Computed values

Crystal  Space group  Case  Theory  Remark  Result
Mg$_4$Bi$_2$O  I4/mmm  -  r²SCAN  -  enthalpy of formation -1.0 eV/atom
MnPt$_5$  Cmmm  (010) biaxial strain, ε = -1%  HSE  -  net magnetic moment μ 1.0 μ_B/atom
B2 NiMn  -  +4.5% uniaxial deformation along [001], cell otherwise fixed  r2SCAN+SOC  -  net magnetic moment μ 2.4 μ_B/atom
Pd2Ni4ZnCd5  I4/mmm  at 3 GPa  PET-OMAD-S (machine-learned potential)  -  lowest optical phonon frequency at Γ (imaginary shown as negative) 78.00 cm^-1
ordered Mg$_{0.2}$Cd$_{0.8}$Te  I$\bar{4}$m2  -  HSE  -  cell volume per atom 35 Å³ per atom
KAgF$_6$  R$\bar{3}$m  at 3 GPa  r²SCAN  -  lowest optical phonon frequency at Γ (imaginary shown as negative) -71.26 cm^-1; orientationally averaged electronic relative permittivity ε$_r$,∞ 3.080; long-wavelength index of refraction (isotropic average) 1.755
Ba5AsP7  Cm  -  GGA-PBEsol  -  calculated lowest direct band-gap energy E$_{dir}$ 0.916 eV
cubic Ca$_2$Si  -  +4.5% [001] uniaxial strain  DFT-LDA  -  energy difference ΔE with respect to the unstrained lattice 14.40 meV/atom; applied uniaxial stress (σ > 0 for tension) 3.616 GPa
ordered Zn$_{0.25}$Hg$_{0.75}$Se  Amm2  -  DFT-LDA  -  calculated bandgap 0.0 eV
Ta2AlW6Ti3  Imm2  -  GGA-PBEsol  -  polycrystalline longitudinal sound velocity 4.690 km s⁻¹; S-wave velocity of the polycrystalline material 2.347 km s⁻¹; θ$_D$ from the mean sound velocity 311.3 K
Mg2LaZn3  P6/mmm  -  PET-OMat-S (machine-learned potential)  -  enthalpy of formation -0.2 eV/atom
AlSe  R$\bar{3}$m  -  HSE06+D3(BJ)  -  calculated bandgap 1.6 eV
Ba4SbICl4  Cm  -  r²SCAN  -  distance from barium to the closest atom in its first coordination shell 3.055 angstrom; longest Ba bond length in the first coordination shell 3.795 angstrom
InGa2AlN2As2  Pm  -  GGA-PBEsol  -  cell volume per atom 17 Å³ per atom
Ge$_2$TeSe$_4$S$_2$  C2  -2% [010] uniaxial strain  DFT-LDA  -  cell volume per atom 22 Å³ per atom
ZrTiCo2Cu2In2  P-4m2  +1.6% biaxial strain in the (110) plane, other dimensions held  r²SCAN  -  ⟨d$_{NN}$⟩ 2.688 angstrom; distance from indium to the closest atom in its first coordination shell 2.656 angstrom; longest In bond length in the first coordination shell 3.173 angstrom
Sr2Ag2PAs  P-6m2  at 4 GPa  PET-MAD-S 1.6+D3(BJ) (machine-learned potential)  -  lowest optical phonon frequency at Γ (imaginary shown as negative) 59.07 cm^-1
NbCo$_2$Ti  Fm$\bar{3}$m  -  LAK  -  net magnetic moment μ 0.8 μ_B/atom
FrPdSe$_2$  Cmcm  -  HISS  -  calculated bandgap 0.0 eV
Ta$_3$TiW$_4$  Cmmm  -  r²SCAN  -  λ$_e$-ph 0.591; conduction-electron mean free path at 300 K 5.944 nm
TaGa$_2$Al  I$\bar{4}$m2  -  SCAN+rVV10  -  electronic density of states near the Fermi level (within about 0.2 eV) 0.130 states/eV per atom
Sc$_2$Zn$_3$Ge  R$\bar{3}$m  -  r²SCAN  -  resistivity ρ at 300 K 27 uOhm cm
TaWMo2  Cmmm  -  optB86b-vdW  -  electronic density of states near the Fermi level (within about 0.2 eV) 0.438 states/eV per atom; average band velocity magnitude at E$_F$ 7.273 10⁵ m/s
ordered Mg$_{0.5}$Zn$_{0.5}$O  P3m1  (0001) biaxial strain, ε = -2%  SCAN  -  cell volume per atom 12 Å³ per atom
Rb4AuI3  Cmmm  at 2 GPa  HSE  -  calculated lowest direct band-gap energy E$_{dir}$ 3.932 eV
CaVB$_4$  P6/mmm  -  SevenNet-0 (machine-learned potential)  -  B$_0$ 209 GPa
BeHF  I212121  -1% biaxial strain in the (100) plane  rVV10  -  calculated bandgap 6.4 eV
Ta$_2$RuCN$_2$  Pm  -  MS-PBEl  -  enthalpy of formation -0.1 eV/atom
Na$_2$ThAu$_2$Te$_4$  C2/m  -  GGA-PBEsol  doubtful  electron effective mass 0.33 m_e
RbKTl2Cu4Te4  C2/m  -  r²SCAN  -  enthalpy of formation -0.4 eV/atom
Zr2TiFe3  R-3m  -  DFT-LDA  -  electronic density of states near the Fermi level (within about 0.2 eV) 0.955 states/eV per atom; DOS spin polarization near E$_F$ -7.08 %
YGaAl$_3$N$_5$  Imm2  (100) biaxial strain, ε = +1.5%  GGA-PBEsol  -  lowest optical phonon frequency at Γ (imaginary shown as negative) 83.17 cm^-1; orientationally averaged electronic relative permittivity ε$_r$,∞ 5.748; long-wavelength index of refraction (isotropic average) 2.397